DFT results

[GGA-PBEsol] CsSbTe2 in No. 160 (remark: doubtful): hole effective mass (harmonic mean over directions) = 1.358 m_e
[r²SCAN] AgCu4Pt4Ti in No. 47: theoretical density = 14.11 g/cm3, mean NN distance = 2.654 Å, unit-cell parameter a = 2.820 Å, unit-cell edge length b = 3.572 Å, c lattice constant = 13.90 Å, average bond length from Cu to its 12 closest atoms = 2.706 Å
[Stillinger-Weber (force field)] HgTe2Zn in No. 26: mean atomic volume = 30.9 Å³/atom
[r²SCAN] Al2Cu3Ti in No. 123: N(E) within ~0.2 eV of E_F = 0.313 states/eV per atom, spin polarization near the Fermi level = 4.65 %, isotropic shear modulus μ (Hill approximation) = 71.87 GPa, Young's modulus E in the Hill approximation = 183.8 GPa, elastic constant C11 = 199.4 GPa, elastic constant C12 = 99.88 GPa
[r2SCANh] CdMgTe2 in No. 115: mean atomic volume = 34.3 Å³/atom
[r²SCAN] Ba4ZnBi5 in C2/m: N(E) within ~0.4 eV of E_F = 0.332 states/eV per atom, isotropic shear modulus μ (Hill approximation) = 15.64 GPa, Young's modulus E in the Hill approximation = 39.76 GPa, Poisson's ratio (Voigt–Reuss–Hill average) = 0.271, longitudinal sound velocity v_l (polycrystalline) = 2.635 km s⁻¹, transverse wave speed c_T in a polycrystalline solid = 1.477 km s⁻¹
[r2SCAN+SOC] Sc4P3S in Cmmm: N(E) within ~0.2 eV of E_F = 0.214 states/eV per atom
[GGA-PBEsol] As2Ba3Be3H3P in No. 146: ⟨ε_∞⟩ = 9.656, long-wavelength index of refraction (isotropic average) = 3.107
[HSE] CGaMo2 in No. 187: N(E) within ~0.2 eV of E_F = 0.385 states/eV per atom, average Fermi velocity = 5.209 10⁵ m/s
[GGA-PBEsol] SbAuNiSn in P3m1: Debye characteristic temperature from elastic data = 236.1 K
[DFT-LDA] F6MoNi in No. 148 (remark: doubtful: it relaxed to a cell whose proportions differ from the given one's by over 8%): isotropic shear modulus μ (Hill approximation) = 35.32 GPa, Young's modulus E in the Hill approximation = 92.38 GPa, elastic constant C11 = 116.8 GPa, elastic constant C12 = 45.45 GPa, elastic constant C13 = 68.00 GPa, elastic constant C33 = 134.3 GPa
[GGA-PBEsol] Cu2HgSe2SnTe2 in No. 42, under uniaxial strain of -1% in the [010] direction: N(E) within ~0.2 eV of E_F = 0.104 states/eV per atom, strain energy E_s = 0.416 meV/atom, longitudinal stress in uniaxial tension (+) or compression (−) = -0.524 GPa
[vdW-DF-C09] AsLiSn in No. 156: calculated band-gap energy = 0.00 eV
[r²SCAN] Ge4IrPt3Ti4 in No. 215: N(E) within ~0.4 eV of E_F = 0.674 states/eV per atom, isotropic shear modulus μ (Hill approximation) = 54.14 GPa, Young's modulus E in the Hill approximation = 146.8 GPa, ω_max(Γ) of the simulation cell = 289.4 1/cm, formation energy referenced to the F-43m phases of TiPtGe and TiIrGe = -4.318 meV/atom, Poisson's ratio (Voigt–Reuss–Hill average) = 0.356
[PET-OMat-S (machine-learned potential)] Ga2AlBAs4 in P3m1: bulk modulus = 71 GPa
[HSE] CGeSi6 in No. 156: N(E) within ~0.2 eV of E_F = 0.041 states/eV per atom